Formula, Symmetry, Functional, Result
tetragonal Cs2PaSI5, I4mm, r2SCAN + SOC, magnitude of the valence-band spin splitting 20 meV; spin-splitting coefficient αVB 0.08 eV Å; SOC-induced conduction-band spin splitting 9 meV; k-linear conduction-band spin-splitting coefficient 0.06 eV Å
Rb2TiO3, Cmcm, r2SCAN + SOC, magnitude of the valence-band spin splitting 0.00 meV; spin-splitting coefficient αVB 0.00 eV Å; SOC-induced conduction-band spin splitting 0.00 meV; k-linear conduction-band spin-splitting coefficient 0.00 eV Å
monoclinic YbP2N4, Cc, r2SCAN + SOC, magnitude of the valence-band spin splitting 3 meV; SOC-induced conduction-band spin splitting 11 meV
tetragonal Na4ZrMo4O16, I41/a, r2SCAN + SOC, magnitude of the valence-band spin splitting 0.00 meV; spin-splitting coefficient αVB 0.00 eV Å; SOC-induced conduction-band spin splitting 0.00 meV; k-linear conduction-band spin-splitting coefficient 0.00 eV Å
orthorhombic strontium aluminate, Ama2, r2SCAN + SOC, magnitude of the valence-band spin splitting 0.00 meV; SOC-induced conduction-band spin splitting 0.00 meV
La2TeS2, Immm, r2SCAN + SOC, magnitude of the valence-band spin splitting 0.00 meV; spin-splitting coefficient αVB 0.00 eV Å; SOC-induced conduction-band spin splitting 0.00 meV; k-linear conduction-band spin-splitting coefficient 0.00 eV Å
monoclinic C12H12N4, P21/c, r2SCAN + SOC, magnitude of the valence-band spin splitting 0.00 meV; spin-splitting coefficient αVB 0.00 eV Å; SOC-induced conduction-band spin splitting 0.00 meV; k-linear conduction-band spin-splitting coefficient 0.00 eV Å
tetragonal MgGaAlO4, P4122, r2SCAN + SOC, magnitude of the valence-band spin splitting 0.00 meV; SOC-induced conduction-band spin splitting 0.00 meV
monoclinic CaSnI4, P2/m, r2SCAN + SOC, magnitude of the valence-band spin splitting 0.00 meV; spin-splitting coefficient αVB 0.00 eV Å; SOC-induced conduction-band spin splitting 0.00 meV; k-linear conduction-band spin-splitting coefficient 0.00 eV Å
grumiplucite (Bi2HgS4), C2/m, r2SCAN + SOC, magnitude of the valence-band spin splitting 0.00 meV; spin-splitting coefficient αVB 0.00 eV Å; SOC-induced conduction-band spin splitting 0.00 meV; k-linear conduction-band spin-splitting coefficient 0.00 eV Å
Tl3YCl6, C2, r2SCAN + SOC, magnitude of the valence-band spin splitting 1 meV; SOC-induced conduction-band spin splitting 6 meV; k-linear conduction-band spin-splitting coefficient 0.18 eV Å
trigonal CaInAlF6, P312, r2SCAN + SOC, magnitude of the valence-band spin splitting 2 meV; SOC-induced conduction-band spin splitting 0.00 meV; k-linear conduction-band spin-splitting coefficient 0.08 eV Å
triclinic CsGeTaS5, P-1, r2SCAN + SOC, magnitude of the valence-band spin splitting 0.00 meV; spin-splitting coefficient αVB 0.00 eV Å; SOC-induced conduction-band spin splitting 0.00 meV; k-linear conduction-band spin-splitting coefficient 0.00 eV Å
monoclinic RbK3Ag2As2, Pm, r2SCAN + SOC, magnitude of the valence-band spin splitting 0.00 meV; SOC-induced conduction-band spin splitting 0.00 meV; k-linear conduction-band spin-splitting coefficient 0.11 eV Å
phase Egg (AlSiO3(OH)), -, r2SCAN + SOC, magnitude of the valence-band spin splitting 0.00 meV; spin-splitting coefficient αVB 0.00 eV Å; SOC-induced conduction-band spin splitting 0.00 meV; k-linear conduction-band spin-splitting coefficient 0.00 eV Å
monoclinic CsK2ScF6, P21/c, r2SCAN + SOC, magnitude of the valence-band spin splitting 0.00 meV; spin-splitting coefficient αVB 0.00 eV Å; SOC-induced conduction-band spin splitting 0.00 meV; k-linear conduction-band spin-splitting coefficient 0.00 eV Å
Rb2HgB9Se9, P-1, r2SCAN + SOC, magnitude of the valence-band spin splitting 0.00 meV; spin-splitting coefficient αVB 0.00 eV Å; SOC-induced conduction-band spin splitting 0.00 meV; k-linear conduction-band spin-splitting coefficient 0.00 eV Å
orthorhombic KMoO2(PO4), Fddd, r2SCAN + SOC, magnitude of the valence-band spin splitting 0.00 meV; spin-splitting coefficient αVB 0.00 eV Å; SOC-induced conduction-band spin splitting 0.00 meV; k-linear conduction-band spin-splitting coefficient 0.00 eV Å
orthorhombic hafnium oxide, P21212, r2SCAN + SOC, magnitude of the valence-band spin splitting 9 meV; spin-splitting coefficient αVB 0.10 eV Å; SOC-induced conduction-band spin splitting 0.00 meV; k-linear conduction-band spin-splitting coefficient 0.06 eV Å
C12H18N4, P21/c, r2SCAN + SOC, magnitude of the valence-band spin splitting 0.00 meV; spin-splitting coefficient αVB 0.00 eV Å; SOC-induced conduction-band spin splitting 0.00 meV; k-linear conduction-band spin-splitting coefficient 0.00 eV Å
monoclinic YAg2SbSe4, P2/m, r2SCAN + SOC, magnitude of the valence-band spin splitting 0.00 meV; spin-splitting coefficient αVB 0.00 eV Å; SOC-induced conduction-band spin splitting 0.00 meV; k-linear conduction-band spin-splitting coefficient 0.00 eV Å
orthorhombic NaLa2CuS4, Cmcm, r2SCAN + SOC, magnitude of the valence-band spin splitting 0.00 meV; spin-splitting coefficient αVB 0.00 eV Å; SOC-induced conduction-band spin splitting 0.00 meV; k-linear conduction-band spin-splitting coefficient 0.00 eV Å
monoclinic Pt2TiS6, C2/m, r2SCAN + SOC, magnitude of the valence-band spin splitting 0.00 meV; spin-splitting coefficient αVB 0.00 eV Å; SOC-induced conduction-band spin splitting 0.00 meV; k-linear conduction-band spin-splitting coefficient 0.00 eV Å
rhombohedral Na3Sc3HfO8, R-3m, r2SCAN + SOC, magnitude of the valence-band spin splitting 0.00 meV; spin-splitting coefficient αVB 0.00 eV Å; SOC-induced conduction-band spin splitting 0.00 meV; k-linear conduction-band spin-splitting coefficient 0.00 eV Å